First-principles data

| Formula | Space group | Method | Result |
|---|---|---|---|
| SrIn$_{2}$Si$_{2}$O$_{8}$ | No. 14 | DFT-r2SCAN | field gradient Vzz (Sr) 4.99 ×10²¹ V/m²; field gradient's asymmetry (Sr) 0.75; quadrupole coupling size (Sr) 36.8 MHz; highest NQR line (Sr) 5.84 MHz |
| Na2ClF | P4/nmm | DFT-r2SCAN | field gradient Vzz (Cl) -0.60 ×10²¹ V/m²; field gradient's asymmetry (Cl) 0.00; quadrupole coupling size (Cl) 1.18 MHz; highest NQR line (Cl) 0.592 MHz; field gradient Vzz (F) -0.43 ×10²¹ V/m²; field gradient's asymmetry (F) 0.00 |
| C13H8BrClFNO | P-1 | r2SCAN+rVV10 | field gradient Vzz (O) 13.3 ×10²¹ V/m²; field gradient's asymmetry (O) 0.33; quadrupole coupling size (O) 8.23 MHz; highest NQR line (O) 2.42 MHz; field gradient Vzz (N) -7.78 ×10²¹ V/m²; field gradient's asymmetry (N) 0.03 |
| Y6CSe2S3 | C2/m | DFT-r2SCAN | field gradient Vzz (C) -0.56 ×10²¹ V/m²; field gradient's asymmetry (C) 0.48; field gradient Vzz (Se) 1.57 ×10²¹ V/m²; field gradient's asymmetry (Se) 0.96 |
| BaLaAuSeS$_{2}$ | No. 63 | r2SCAN+rVV10 | field gradient Vzz (Ba) 3.03 ×10²¹ V/m²; field gradient's asymmetry (Ba) 0.94; quadrupole coupling size (Ba) 17.3 MHz; highest NQR line (Ba) 9.86 MHz; field gradient Vzz (La) 3.92 ×10²¹ V/m²; field gradient's asymmetry (La) 0.59 |
| Ti$_{4}$CSb$_{2}$ | No. 55 | DFT-r2SCAN | field gradient Vzz (C) -1.14 ×10²¹ V/m²; field gradient's asymmetry (C) 0.12; field gradient Vzz (Sb) -12.7 ×10²¹ V/m²; field gradient's asymmetry (Sb) 0.35; quadrupole coupling size (Sb) 166 MHz; highest NQR line (Sb) 48.7 MHz |
| Cd$_{3}$MnS$_{4}$ | No. 215 | r2SCAN+rVV10 | field gradient Vzz (S) -1.62 ×10²¹ V/m²; field gradient's asymmetry (S) 0.01; quadrupole coupling size (S) 2.72 MHz; highest NQR line (S) 1.36 MHz |
| ThCd2Pb | P4/mmm | DFT-r2SCAN | field gradient Vzz (Pb) 64.0 ×10²¹ V/m²; field gradient's asymmetry (Pb) 0.00 |